compound & space group & system & method & remark & result \\
\hline
gas-phase addition reaction of WOCl4 with H2O giving W(OH)2Cl4 & - & - & PW6B95-D3(BJ)//ωB97X-D3(BJ) & not checked against measurements & activation enthalpy at 298 K (from separated reactants, singlet path) 85.1 kJ/mol \\
a-HfO$_2$ (6.7 OH/nm²) & - & reaction O-[C4H12NSi]* + HfI4 → O-HfI3* + [C4H12NSi]I at a full inhibitor layer of bis(dimethylamino)dimethylsilane (bound by SiMe2(NMe2)2 + H* → SiC4H12N* + C2H7N; 1.7 per nm²), less one molecule per cell,, 1.19 nm² supercell & r2SCAN+rVV10 & one patch of a glass that a learned potential made & reacting Si-I distance at the transition state 3.53 Å; reacting Hf-O distance at the transition state 1.94 Å; reacting Si-O distance at the transition state 2.77 Å; reacting Hf-I distance at the transition state 2.89 Å \\
HfReSi & P-62m & r2SCAN structure & LAK + Boltzmann transport with a constant mean free path & not checked against measurements & transverse orbital magnetoresistance Δρ/ρ (averaged over three axes, with field times mean free path at 100 T nm) 1.0 %; transverse orbital magnetoresistance Δρ/ρ (averaged over three axes, with field times mean free path at 1000 T nm) 32 %; longitudinal orbital magnetoresistance Δρ/ρ (averaged over three axes, with field times mean free path at 100 T nm) 0.64 %; longitudinal orbital magnetoresistance Δρ/ρ (averaged over three axes, with field times mean free path at 1000 T nm) 13 % \\
stack of HfO2 on Ga-terminated GaAs(001) & - & interface 1, the upper cation-terminated (001) face of GaAs against HfO2 & HISS & one small model of the interface; the same calculation in HSE06 missed its lab check & valence band offset (VBM of GaAs less that of amorphous HfO2) 2.60 eV; conduction band offset (CBM of amorphous HfO2 less that of GaAs) 2.13 eV \\
gaseous MeNO2 & - & name: nitromethane & ωB97M-V without VV10//ωB97X-D3(BJ) & - & dipole moment 3.62 D; mean static electronic polarizability 4.78 Å³ \\
aqueous cleavage of the Ge-O bond of Ge(OH)3-OSiH3 (a cluster model of SiGe's oxide) by HF2⁻ with NH4⁺ & - & 3 more waters included explicitly, 1 mol dm⁻³ etchant with its components already associated, proceeds associatively & PBE0-D3(BJ)/SMD//B3LYP-D4 & this method missed its lab check; the change with temperature is unreliable; the vibrations don't confirm a saddle & log10 of the Eyring rate per bond in s⁻¹ (80 °C, 1 mol/L of preassociated etchant) 6.7 \\
the aqueous equilibrium [VO(OH)3] + HF ⇌ [VOF(OH)2] + H2O & - & - & ωB97M-V/SMD//B3LYP-D4 with no outer waters & not checked against measurements, and ωB97M-V/SMD's mean absolute error on binding constants is 8.1 log units & log10 of the equilibrium constant at 25 °C 4.6; standard Gibbs energy of reaction at 25 °C -26.2 kJ/mol \\
amorphous InGaZnO$_4$ with a low mass density of 5.53 g cm⁻³ & - & Ga atom (with a share of the trapped electrons; neighbours O at 1.89, 1.90 and 1.93 Å; nearest metal Zn at 2.42 Å; 3.73 Å from the defect) at interstitial H (charge -1; as a hydroxyl; nearest metals Zn at 2.4 Å, Zn at 2.6 Å, In at 2.8 Å, Zn at 3.2 Å and In at 3.3 Å) & HSE06 on r2SCAN geometries & such values missed their lab check; a learned potential made the glass; metals trap two of the electrons, and in HSE06 such forms are almost never as stable as charge +1 & quadrupole coupling C_Q of ⁷¹Ga -24.0 MHz; field-gradient asymmetry η 0.20 \\
monoclinic (P21/c) HfO2 with In on 18.8% of the cation sites and compensating vacancies on 4.69% of the O sites & - & stress-free, one quasi-random Hf26In6O61 cell & DFT-LDA & not checked against measurements & shortest edge of the pseudocubic cell 5.101 Å; middle edge of the pseudocubic cell 5.123 Å; longest edge of the pseudocubic cell 5.249 Å \\
the gas-phase ligand exchange WO2Cl2 + Zn(C2H5)2 → WO2(C2H5)Cl + Zn(C2H5)Cl & - & - & PW6B95-D3(BJ)//ωB97X-D3(BJ) & not checked against measurements & activation enthalpy at 298 K (from separated reactants, singlet path) -8.7 kJ/mol \\
Si(nPr)Cl3 adsorbed on bare RuO2(110) & - & not dissociated, surface concentration 0.85E14 cm-2 & rev-vdW-DF2 & at best metastable, as a reacted form is lower in r2SCAN+rVV10 & shortest bond from adsorbate Cl to surface Ru 2.57 Å \\
hydroxylated α-Al$_2$O$_3$(0001) surface with 15.3 bridging OH groups per nm² & - & surface O atom (bonded to H and 2 Al, and to Ru of the adsorbate; donating 2 H bonds to O; 0.1 Å above the adsorbate-free surface's top heavy atom) beside the adsorbed product of the step Ru(dmbd)(CO)3 → Ru(dmbd)(CO)2* + CO (dmbd = 2,3-dimethylbutadiene), surface coverage 0.73 nm⁻² & r2SCAN on r2SCAN+rVV10 geometries & the product may have lower forms & Bader charge of O (ground state) -1.44 e; Bader charge of O (with the core hole, counting its charge) -0.92 e \\
tetragonal BaTiO3 & P4mm & Y on Ti's site & DD-RSH-CAM & the perfect host is probably unstable at 0 K & distance from the Y atom to its nearest neighbour, O (charge 0) 2.18 Å; displacement of the Y atom from the lattice site (charge 0) 0.09 Å; distance from the Y atom to its nearest neighbour, O (charge -1) 2.17 Å; displacement of the Y atom from the lattice site (charge -1) 0.10 Å \\
β-Si$_3$N$_4$ & - & $\mathrm{Na_{Si}}$, N$_{defect}$ = 1e20 cm^-3, charge state -3, free-carrier scattering omitted & r2SCAN + T-matrix and Boltzmann transport & this method missed its lab check on dopants that give free carriers; the defect's scattering is probably a little low; this method makes the pure crystal's conductivity far too high & mean phonon-defect scattering rate (2 THz) 4.1 ns⁻¹; mean phonon-defect scattering rate (3 THz) 66 ns⁻¹; mean phonon-defect scattering rate (4 THz) 230 ns⁻¹; mean phonon-defect scattering rate (6 THz) 300 ns⁻¹; mean phonon-defect scattering rate (8 THz) 220 ns⁻¹; mean phonon-defect scattering rate (12 THz) 170 ns⁻¹ \\
CHNC on Co/Si-terminated CoSi(100) & - & - & rev-vdW-DF2 & - & shortest bond from adsorbate C to surface Co 1.81 Å; shortest bond from adsorbate C to surface Si 1.90 Å; longest C-N bond length within the adsorbate 1.40 Å; C-H bond length within the adsorbate 1.10 Å \\
2H-WSe2 (P63/mmc) with Ta on 4.17% of the W sites (6.7×10²⁰ cm⁻³) & - & bulk layered crystal, periodic array of neutral dopants, at the undoped r2SCAN+rVV10 lattice, no spin-orbit coupling & HSE06 on r2SCAN+rVV10 geometries & not checked against measurements & number of free holes per dopant 1; theoretical band gap of the undoped host 1.497 eV \\
amorphous In-Zn oxide (In:Zn = 5:1) & - & In atom (with a share of the trapped electrons; neighbours O at 2.16, 2.18, 2.26, 2.33 and 2.62 Å; nearest metal In at 2.76 Å; 2.53 Å from the defect) at interstitial H (charge -1; as a hydroxyl; nearest metals In at 2.5 Å, In at 2.6 Å, In at 2.6 Å, In at 2.7 Å and In at 3.0 Å) & HSE06 on r2SCAN geometries & such values missed their lab check, which had only other elements; a learned potential made the glass; it may ionize in a larger cell; metals trap two of the electrons, and in HSE06 such forms are almost never as stable as charge +1; includes a lasting rearrangement of the glass & quadrupole coupling C_Q of ¹¹⁵In -331 MHz; field-gradient asymmetry η 0.37 \\
anatase TiO2 with 1 Al for Ti and 1 interstitial Li in 16 formula units & - & lowest arrangement found, stress-free, space group C2 & GGA-PBEsol & not checked against measurements & lowest zone-center optical phonon (49-atom cell, no LO-TO splitting) 75 cm-1; highest zone-center optical phonon (49-atom cell, no LO-TO splitting) 808 cm-1 \\
bare W(100) & - & one impact of a neutral 8 eV He atom, incident along the normal, on a line that passes 1.27 Å from W at the top and 1.01 Å from W 1.5 Å below the top, slab at 0 K, at the moment of the greatest force on the projectile & PBEsol on r2SCAN geometries & not checked against measurements; one trajectory, not a mean & potential energy (relative to the slab at rest and the projectile far away) 4.06 eV \\
the gas-phase dissociative electron attachment e⁻ + SiF3(OEt) → SiF2(OEt) + F⁻ & - & - & PBE0-D3(BJ)//ωB97X-D3(BJ) & not checked against measurements & thermochemical threshold energy at 0 K 3.54 eV \\
wurtzite Al$_{0.75}$Sc$_{0.25}$N co-doped with Mg (8.33% of cation sites) and Si (8.33% of cation sites) & - & zero stress, one Al$_{28}$Sc$_{12}$Si$_4$Mg$_4$N$_{48}$ special quasirandom structure (SQS) & r2SCAN+rVV10 & not checked against measurements & lattice constant a 3.230 Å; lattice constant c 4.987 Å \\
gas-phase ion-pair formation e⁻ + BH2Me → BHMe⁺ + H⁻ + e⁻ & - & - & CCSD(T)//ωB97X-D3(BJ) & not checked against measurements & thermochemical threshold energy at 0 K 10.69 eV \\
c-C(CH$_2$CH$_3$)CH$_2$CH$_2$CH$_2$CH$_2$ on IrAl(110) with mixed Al/Ir termination & - & - & optB88-vdW//rev-vdW-DF2 & the same calculation in rev-vdW-DF2 missed its lab check & formation energy (against CH4(g) and H2(g)) 4.81 eV \\
gas-phase ion-pair formation e⁻ + Me2O → CH2OMe⁺ + H⁻ + e⁻ & - & parent molecule: dimethyl ether & CCSD(T)//ωB97X-D3(BJ) & not checked against measurements & thermochemical threshold energy at 0 K 10.30 eV \\